Calculations on Fe2Rh (Fd-3m) with DFT-PBEsol yield a lowest optical phonon at the zone centre (negative if imaginary) of 122.9 cm⁻¹.

Calculations on La3NOS2 (C2/m) with PBE0 yield a theoretical smallest direct gap of 3.643 eV.

Calculations on TaMo5 (P2/m) (uniaxially strained by +1% along [100]) with DFT-r2SCAN yield a lattice constant a of 4.527 Å, a lattice constant b of 4.469 Å, a lattice constant c of 5.265 Å, a density of 11.41 g/cm³, a mean distance to the nearest neighbour of 2.729 Å and a shortest distance from Ta to its first shell of neighbours of 2.748 Å.

With HSE06+D3(BJ), we obtain for Bi3AsS2Se4 (Cm) an electron effective mass of 0.22 electron masses.

Calculations on Mo2Ge (P-31m) with TM yield a formation energy of 0.41 eV per atom.

Calculations on MgCdSeS (Pc) with PET-OMat-S+D3(BJ) (machine-learned potential) yield a transverse speed of sound in a polycrystal of 1.888 km/s and an elastic Debye temperature of 217.9 K.

Calculations on InGa4AlSb6 (P3m1) (uniaxially strained by -1.5% along [11-20]) with DFT-r2SCAN yield a volume of 29.7 Å³ per atom.

With AM05, we obtain for SrRhGa (P4/nmm) (+1.5% biaxial strain in the (001) plane) a volume of 23.8 Å³ per atom.

Calculations on NbPt2 (Immm) (-0.8% biaxial strain in the (001) plane) with PBEsol+DMFT yield a largest lasting moment of a d shell in the paramagnet of 0.049 μB, a largest instantaneous moment of a d shell of 1.712 μB and a mass enhancement of the quasiparticles of 1.057.

With r2SCAN+D3(BJ), we obtain for Zr2S2SeTe (P3m1) a formation energy of -1.58 eV per atom.

With SevenNet-0+D3(BJ) (machine-learned potential), we obtain for AsFCl2 (Cm) (at 6 GPa) (remark: doubtful: it relaxed to a cell whose proportions differ from the given one's by over 8%; without LO-TO splitting) a highest zone-center phonon of 489 cm⁻¹.

With r2SCAN+SOC, we obtain for AuZn2Al (I-4m2) a volume of 15.2 Å³ per atom.

Calculations on SiSSe (C2/m) (at 3 GPa) with HSE06+D3 (remark: without LO-TO splitting) yield a highest zone-center phonon of 600 cm⁻¹.

With DFT-HSE06, we obtain for NaZnP (P63/mmc) a lowest optical phonon at the zone centre (negative if imaginary) of 63.12 cm⁻¹.

With HSE12s, we obtain for Ti3Cu (Fm-3m) (remark: without LO-TO splitting) a highest zone-center phonon of 273 cm⁻¹.

Calculations on tetragonal HfO2 ((001) biaxial strain, ε = -2.4%) with DFT-PBEsol yield an energy relative to the unstrained cell of 25.62 meV/atom and a mean in-plane stress, positive in tension of -15.97 GPa.

With DFT-r2SCAN, we obtain for InPS (P21/m) a density of 4.760 g/cm³, a mean distance to the nearest neighbour of 2.504 Å, a lattice constant a of 3.981 Å, a lattice constant b of 3.689 Å, a lattice constant c of 8.485 Å and a β of the conventional cell of 95.25 °.

Calculations on ZrAl3-type Pd3In (I4/mmm) (uniaxially strained by +2% along [001]) with DFT (LDA) yield a density of states within about 0.2 eV of the Fermi level of 0.429 states/eV per atom.

Calculations on Pb4ZnS5 (I-4m2) with PBEsol+U yield a volume of 30.5 Å³ per atom.

Calculations on Pd2Ga2Ge (P-3m1) with vdW-DF3-opt2 yield a density of states within about 0.2 eV of the Fermi level of 0.327 states/eV per atom.

Calculations on Rh2Co3 (I4/mmm) with DFT-r2SCAN yield a magnetic moment of 1.40 μB per atom.

Calculations on BaRu2SiP (I4mm) with AM05 yield a volume of 19.3 Å³ per atom.

With DFT-PBEsol, we obtain for ZrMoV4 (F-43m) a Drude plasma energy (mean over directions) of 2.993 eV, a resistivity times mean free path, ρλ (mean over directions) of 10.78 10⁻¹⁶ Ω m², a Poisson's ratio (Hill average) of 0.432, a longitudinal speed of sound in a polycrystal of 5.561 km/s, a transverse speed of sound in a polycrystal of 1.929 km/s and an elastic Debye temperature of 265.5 K.

Calculations on CoSbS (Pmn21) (on the lattice of CoAsS) with PET-OMat-S (machine-learned potential) (remark: without LO-TO splitting) yield a highest zone-center phonon of 439 cm⁻¹.